Calculated properties

| Compound | Case | Functional | Result |
|---|---|---|---|
| second transition state in the aqueous cleavage of the Si-O bond of SiH(OSiH3)2-OSiH3 (a cluster model of hydrogen silsesquioxane) by water (helped by H3PO4) | 3 further explicit waters, etchant at 1 mol/L, associative path; at this point: Si-O breaks and 2 H transfers | ωB97M-V/SMD//B3LYP-D4 | bond order (Wiberg) of the Si–O linkage to the departing fragment 0.47; partial charge on the central Si from IAO population analysis 1.61 e; IAO partial charge of the leaving oxygen atom -0.98 e |
| first transition state in the aqueous cleavage of the Si-O bond of Si(CH3)(OH)2-OSiH3 (a cluster model of a low-k organosilicate) by water (helped by ethylenediamine) | 3 further explicit waters, etchant at 1 mol/L, associative path; at this point: Si-O forms and 2 H transfers | ωB97M-V/SMD//B3LYP-D4 | bond order (Wiberg) of the Si–O linkage to the departing fragment 0.59; partial charge on the central Si from IAO population analysis 1.76 e; IAO partial charge of the leaving oxygen atom -1.03 e; WBI of the forming Si–O bond 0.34 |
| first transition state in the aqueous cleavage of the Si-O bond of Si(OPO(OH)2)(OSiH3)2-OSiH3 (a cluster model of SiO2) by water (helped by H3PO4) | 3 further explicit waters, etchant at 1 mol/L, associative path; at this point: Si-O forms | ωB97M-V/SMD//B3LYP-D4 | bond order (Wiberg) of the Si–O linkage to the departing fragment 0.73; partial charge on the central Si from IAO population analysis 1.89 e; IAO partial charge of the leaving oxygen atom -1.00 e; WBI of the forming Si–O bond 0.24 |
| first transition state of Si-O bond breaking in the wet etching of SiO$_2$ by aqueous H$_2$F$_3$⁻ (cluster model Si(OH)F$_2$-OSiH$_3$) | 3 further explicit waters, etchant at 1 mol/L, associative path; at this point: Si-F forms and 2 H transfers | ωB97M-V/SMD//B3LYP-D4 | bond order (Wiberg) of the Si–O linkage to the departing fragment 0.75; partial charge on the central Si from IAO population analysis 2.02 e; IAO partial charge of the leaving oxygen atom -1.02 e; WBI of the forming Si–F bond 0.15 |
| the fourth transition state in the aqueous cleavage of the Si-O bond of Si(OSiH3)(OH)2-OSiH3 (a cluster model of SiO2) by water (helped by acetic acid) | 3 further explicit waters, etchant at 1 mol/L, associative path; at this point: Si-O breaks | ωB97M-V/SMD//B3LYP-D4 | bond order (Wiberg) of the Si–O linkage to the departing fragment 0.20; partial charge on the central Si from IAO population analysis 1.91 e; IAO partial charge of the leaving oxygen atom -0.87 e |
| fourth transition state in the aqueous cleavage of the Si-O bond of Si(NHSiH3)2(OH)-OSiH3 (a cluster model of silicon oxynitride) by HF with H3O⁺ | 3 further explicit waters, etchant at 1 mol/L, its parts already together, associative path; at this point: 2 H transfers | ωB97M-V/SMD//B3LYP-D4 | bond order (Wiberg) of the Si–O linkage to the departing fragment 0.45; partial charge on the central Si from IAO population analysis 1.82 e; IAO partial charge of the leaving oxygen atom -0.90 e |
| first transition state of Si-O bond breaking in the aqueous etching of SiO$_2$ by HF (modeled with the Si(OSiH$_3$)$_2$Cl-OSiH$_3$ cluster) | 3 further explicit waters, etchant at 1 mol/L, associative path; at this point: Si-F forms and 2 H transfers | ωB97M-V/SMD//B3LYP-D4 | bond order (Wiberg) of the Si–O linkage to the departing fragment 0.75; partial charge on the central Si from IAO population analysis 1.76 e; IAO partial charge of the leaving oxygen atom -1.00 e; WBI of the forming Si–F bond 0.19 |
| sixth transition state in the aqueous cleavage of the Si-O bond of SiF3-OAs(OH)2 (a cluster model of arsenic-doped oxide) by HF2⁻ | 3 further explicit waters, etchant at 1 mol/L, associative path; at this point: Si-O breaks | ωB97M-V/SMD//B3LYP-D4 | bond order (Wiberg) of the Si–O linkage to the departing fragment 0.04; partial charge on the central Si from IAO population analysis 2.08 e; IAO partial charge of the leaving oxygen atom -0.82 e |
| the third transition state in the aqueous cleavage of the Si-O bond of Si(OH)2F-OSi(OH)3 (a cluster model of SiO2) by water (helped by H2PO4⁻) | 3 further explicit waters, etchant at 1 mol/L, associative path; at this point: H transfer | ωB97M-V/SMD//B3LYP-D4 | bond order (Wiberg) of the Si–O linkage to the departing fragment 0.42; partial charge on the central Si from IAO population analysis 1.91 e; IAO partial charge of the leaving oxygen atom -0.93 e |
| the intermediate in the aqueous cleavage of the Si-O bond of Si(OH)3-OSiH3 (a cluster model of SiO2) by F⁻ | no further explicit waters, etchant at 1 mol/L, associative path; at this point: adduct | ωB97M-V/SMD//B3LYP-D4 | bond order (Wiberg) of the Si–O linkage to the departing fragment 0.55; partial charge on the central Si from IAO population analysis 1.90 e; IAO partial charge of the leaving oxygen atom -1.05 e; Si-F Wiberg bond order (new bond) 0.45 |
| second transition state in the aqueous cleavage of the Si-O bond of Si(OSiH3)2(CH3)-OSiH3 (a cluster model of a low-k organosilicate) by F⁻ | 3 further explicit waters, etchant at 1 mol/L, associative path; at this point: Si-O breaks | ωB97M-V/SMD//B3LYP-D4 | bond order (Wiberg) of the Si–O linkage to the departing fragment 0.18; partial charge on the central Si from IAO population analysis 1.84 e; IAO partial charge of the leaving oxygen atom -1.03 e |
| second intermediate in the aqueous cleavage of the Si-O bond of SiF3-OSiH3 (a cluster model of SiO2) by acid hydrolysis with H3O⁺ | 3 further explicit waters, etchant at 1 mol/L, associative path; at this point: adduct | ωB97M-V/SMD//B3LYP-D4 | bond order (Wiberg) of the Si–O linkage to the departing fragment 0.63; partial charge on the central Si from IAO population analysis 2.02 e; IAO partial charge of the leaving oxygen atom -0.98 e |
| first transition state of Si-O bond breaking in the aqueous etching of SiO$_2$ by H$_2$SO$_4$ (modeled with the Si(OH)$_3$-OSiH$_3$ cluster) | 3 further explicit waters, etchant at 1 mol/L, its parts already together, associative path; at this point: Si-O forms and 2 H transfers | ωB97M-V/SMD//B3LYP-D4 | bond order (Wiberg) of the Si–O linkage to the departing fragment 0.47; partial charge on the central Si from IAO population analysis 1.87 e; IAO partial charge of the leaving oxygen atom -0.89 e; WBI of the forming Si–O bond 0.41 |
| second transition state in the aqueous cleavage of the Si-O bond of Si(OH)3-OSi(OH)3 (a cluster model of SiO2) by water (helped by acetic acid) | 3 further explicit waters, etchant at 1 mol/L, associative path; at this point: 2 H transfers | ωB97M-V/SMD//B3LYP-D4 | bond order (Wiberg) of the Si–O linkage to the departing fragment 0.39; partial charge on the central Si from IAO population analysis 1.88 e; IAO partial charge of the leaving oxygen atom -0.89 e |
| the first transition state in the aqueous cleavage of the Si-O bond of Si(OH)2-O in the ring Si(OH)2O(Si(OH)2O)3 (a cluster model of SiO2) by H3PO4 | 3 further explicit waters, etchant at 1 mol/L, associative path; at this point: Si-O forms | ωB97M-V/SMD//B3LYP-D4 | bond order (Wiberg) of the Si–O linkage to the departing fragment 0.66; partial charge on the central Si from IAO population analysis 1.89 e; IAO partial charge of the leaving oxygen atom -1.01 e; WBI of the forming Si–O bond 0.26 |
| first transition state for Si-O bond cleavage by HF with H$_3$O⁺ in the SiO$_2$ cluster model Si(OSiH$_3$)(OH)F-OSiH$_3$ in water | 3 further explicit waters, etchant at 1 mol/L, its parts already together, associative path; at this point: Si-F forms and H transfer | ωB97M-V/SMD//B3LYP-D4 | bond order (Wiberg) of the Si–O linkage to the departing fragment 0.75; partial charge on the central Si from IAO population analysis 1.96 e; IAO partial charge of the leaving oxygen atom -1.01 e; WBI of the forming Si–F bond 0.20 |
| first transition state in the aqueous cleavage of the Si-O bond of SiF2-O in the ring SiF2O(SiH2O)3 (a cluster model of SiO2) by HF | 3 further explicit waters, etchant at 1 mol/L, associative path; at this point: Si-F forms and H transfer | ωB97M-V/SMD//B3LYP-D4 | bond order (Wiberg) of the Si–O linkage to the departing fragment 0.75; partial charge on the central Si from IAO population analysis 2.03 e; IAO partial charge of the leaving oxygen atom -1.01 e; WBI of the forming Si–F bond 0.15 |
| second intermediate in the aqueous cleavage of the Si-O bond of SiF3-OSiF3 (a cluster model of SiO2) by water | 3 further explicit waters, in pure water, associative path; at this point: adduct | ωB97M-V/SMD//B3LYP-D4 | bond order (Wiberg) of the Si–O linkage to the departing fragment 0.61; partial charge on the central Si from IAO population analysis 2.02 e; IAO partial charge of the leaving oxygen atom -1.02 e |
| second transition state in the aqueous cleavage of the Si-O bond of Si(CH3)(OH)2-OSiH3 (a cluster model of a low-k organosilicate) by water (helped by NH3) | 3 further explicit waters, etchant at 1 mol/L, associative path; at this point: Si-O breaks | ωB97M-V/SMD//B3LYP-D4 | bond order (Wiberg) of the Si–O linkage to the departing fragment 0.24; partial charge on the central Si from IAO population analysis 1.79 e; IAO partial charge of the leaving oxygen atom -1.05 e |
| second transition state in the aqueous cleavage of the Si-O bond of Si(OH)2F-OSi(OH)3 (a cluster model of SiO2) by water (helped by acetic acid) | 3 further explicit waters, etchant at 1 mol/L, associative path; at this point: 2 H transfers | ωB97M-V/SMD//B3LYP-D4 | bond order (Wiberg) of the Si–O linkage to the departing fragment 0.45; partial charge on the central Si from IAO population analysis 1.92 e; IAO partial charge of the leaving oxygen atom -0.96 e |
| first intermediate in the aqueous cleavage of the Si-O bond of SiF3-OSi(OH)2F (a cluster model of SiO2) by water (helped by H3PO4) | 3 further explicit waters, etchant at 1 mol/L, associative path; at this point: adduct | ωB97M-V/SMD//B3LYP-D4 | bond order (Wiberg) of the Si–O linkage to the departing fragment 0.68; partial charge on the central Si from IAO population analysis 2.05 e; IAO partial charge of the leaving oxygen atom -1.03 e |
| second saddle point along the reaction path for Si–O bond rupture by NH$_3$ in water-solvated SiF$_3$-OSiH$_3$ (cluster model for SiO$_2$) | 3 further explicit waters, etchant at 1 mol/L, associative path; at this point: Si-N forms | ωB97M-V/SMD//B3LYP-D4 | bond order (Wiberg) of the Si–O linkage to the departing fragment 0.69; partial charge on the central Si from IAO population analysis 2.01 e; IAO partial charge of the leaving oxygen atom -1.03 e; WBI of the forming Si–N bond 0.05 |
| first intermediate in the aqueous cleavage of the Si-O bond of Si(OSi(OH)3)F2-OSi(OH)3 (a cluster model of SiO2) by water | 3 further explicit waters, in pure water, associative path; at this point: adduct | ωB97M-V/SMD//B3LYP-D4 | bond order (Wiberg) of the Si–O linkage to the departing fragment 0.70; partial charge on the central Si from IAO population analysis 2.00 e; IAO partial charge of the leaving oxygen atom -1.02 e |
| the second intermediate in the aqueous cleavage of the Si-O bond of Si(OH)2F-OSi(OH)3 (a cluster model of SiO2) by H3PO4 | 3 further explicit waters, etchant at 1 mol/L, associative path; at this point: adduct | ωB97M-V/SMD//B3LYP-D4 | bond order (Wiberg) of the Si–O linkage to the departing fragment 0.38; partial charge on the central Si from IAO population analysis 1.94 e; IAO partial charge of the leaving oxygen atom -0.87 e |